DFT results

Task: estimate the PBE0 result for WIn5AlO12 in P1, No. 1 (remark: doubtful: it includes the strain energy of another functional's geometry).
Answer: energy relative to the composition-weighted average of Al6WO12 and In6WO12 in their R-3 forms 15.44 meV atom⁻¹

Task: estimate the r2SCAN meta-GGA result for a (010) slab of MoTiHf2C4 in C2/m, No. 12 (6.3 Å thick layer).
Answer: density of states within about 0.2 eV of the Fermi energy 0.369 states/eV per atom

Q: What does DFT (PBEsol) give for a sheet of GeBi2Te4 in R-3m (1 layer) (remark: doubtful: it includes the strain energy of another functional's geometry)?
A: The formation energy from the elements is -0.15 eV/atom.

Q: What does r2SCAN meta-GGA give for Hf2SrBaO6 in Cmmm, No. 65?
A: The formation energy from the elements is -3.63 eV/atom.

Q: What does DFT (PBE) give for the (10-10) surface of AuCuSn2 in P-3m1 (7.5 Å film)?
A: The density of states within about 0.2 eV of the Fermi energy is 0.566 states/eV per atom.

Q: What does rev-vdW-DF2 give for Se substituting for Te (SeTe) in 1T-chromium ditelluride in P-3m1, No. 164 (1-in-18 replacement)?
A: The a is 3.776 Å, the lattice parameter c is 6.049 Å, the doped-site bond distance d_avg, averaged over the 3 nearest neighbours is 2.463 Å and the volumetric strain based on volume per atom is -1.231 %.

Task: estimate the DFT (PBEsol) result for a neutral Ge-site vacancy (VGe) (next to 1 Ge and 3 Si) in Sn3Ge2Si in P3m1, No. 156 (periodic cell with 24 atoms).
Answer: average displacement of first-nearest-neighbor atoms away from the defect site -0.571 Å and largest host-atom relaxation distance 2.062 Å

Task: estimate the HSE06@PBE result for a sheet of ordered W0.5Mo0.5Se2 in Cc, No. 9 (layer count 2) (remark: doubtful).
Answer: E_vac − E_CBM 3.46 eV

Q: What does DFT-LDA give for Sn2AsPCl2 in Pm?
A: The arithmetic mean of the Voigt and Reuss shear moduli is 15.05 GPa, the polycrystalline Young's modulus (Hill) is 38.67 GPa and the Voigt-Reuss-Hill Poisson ratio ν_VRH is 0.285.

Task: estimate the r2SCAN+rVV10 result for Ag12Sn3Sb in Pmm2 (remark: doubtful: it includes the strain energy of another functional's geometry).
Answer: formation energy from the elements 0.01 eV/atom

Task: estimate the HSEsol result for P substituting for O (next to 3 Sn) in ZrSnO4 in P-3m1 (1 in 16).
Answer: computed largest energy gap near the Fermi level 1.814 eV, computed highest occupied to lowest unoccupied eigenvalue gap 0.000 eV, net μ_spin per cell 1 μB and largest single-site spin moment (m_max) 0.305 μB

Q: What does DFT (PBEsol) give for a neutral Na-on-K antisite (NaK) in BaNa4K in P-6m2, No. 187 (periodic cell with 36 atoms)?
A: The density of states within about 0.4 eV of the Fermi energy is 0.753 states/eV per atom.

Task: estimate the DFT-LDA result for ordered GeS0.5Se0.5 in P21/m, No. 11.
Answer: harmonic mean of the directional hole effective masses 0.473 m0

Q: What does DFT (PBE) give for AlTiY2N4 in P-42m, No. 111 (remark: doubtful: it includes the strain energy of another functional's geometry)?
A: The formation energy from the elements is -1.26 eV/atom.

Task: estimate the r2SCAN meta-GGA result for a (100) slab of Si5C3Ge2 in C2, No. 5 (3.8 Å thick layer) (remark: doubtful: it includes the strain energy of another functional's geometry).
Answer: E_surf 1.71 J m-2

Task: estimate the DFT-LDA result for a neutral Si-site vacancy (VSi) in Ni3CoSi8 in Pm-3m, No. 221 (periodic cell with 24 atoms).
Answer: density of states within about 0.4 eV of the Fermi energy 0.254 states/eV per atom

Task: estimate the rSCAN result for a neutral Zr-site vacancy (VZr) (site 1 of 2) in BiCo4Zr4Sb3 in P-43m, No. 215 (relative to the pure elements, supercell of 24 atoms) (remark: doubtful: it includes the strain energy of another functional's geometry).
Answer: formation energy 3.94 eV

Q: What does r2SCAN+rVV10 give for a (110) slab of Al2RhCo in P4/mmm, No. 123 (10.4 Å thick layer)?
A: The density of states within about 0.2 eV of the Fermi energy is 0.297 states/eV per atom, the spin polarisation in the vicinity of the Fermi level is -18.54 % and the largest single-site spin moment (m_max) is 1.137 μB.

Q: What does PET-OMAD-S (machine-learned potential) give for Sn3GeS6Se2 in C2/m?
A: The formation energy from the elements is -0.36 eV/atom.

Q: What does LAK give for a (11-20) slab of MgCaTe2 in P3m1, No. 156 (11.8 Å thick layer) (remark: doubtful: it includes the strain energy of another functional's geometry)?
A: The E_surf is 0.33 J m-2.

Q: What does HSE06@PBE give for Ga6Al2PAs7 in Cm, No. 8?
A: The computed band gap Eg is 1.33 eV.

Q: What does DFT (PBE) give for Zn substituting for Ga (ZnGa) in ordered Ga0.4Al0.6 in C2/m, No. 12 (1-in-16 replacement) (remark: doubtful)?
A: The density of states within about 0.4 eV of the Fermi energy is 0.371 states/eV per atom.

Task: estimate the vdW-DF-C09 result for a (010) slab of Si5C3 in Cm, No. 8 (8.0 Å thick layer) (remark: doubtful: the cells may differ in a second way, such as a distortion that only some of them made, so their differences needn't come from the stated change).
Answer: work function 4.54 eV

Q: What does PBE+D3(BJ) give for Pb2Cs2Br3Cl3 in Fmmm, No. 69?
A: The harmonic mean of the directional hole effective masses is 0.183 m0 and the highest Γ-point phonon frequency of the simulation cell is 240.7 1/cm.